Computed values

## L21 TiMnCo₂
the RPA on formation and cohesion (on r2SCAN's orbitals) results
remark: from hcp Ti, α-Mn and ferromagnetic hcp Co
RPA energy of formation ΔE_f: -0.25 eV/atom

## beta-MnNi
the RPA on formation and cohesion (on r2SCAN's orbitals) results
remark: from α-Mn
RPA energy of formation ΔE_f: -0.19 eV/atom

## KIr₂B₂ [I4/mmm]
the RPA on formation and cohesion (on r2SCAN's orbitals) results
RPA energy of formation ΔE_f: -0.20 eV/atom

## WPt₃ [C2/m]
the RPA on formation and cohesion (on r2SCAN's orbitals) results
RPA energy of formation ΔE_f: -0.33 eV/atom
RPA cohesive energy: 6.62 eV/atom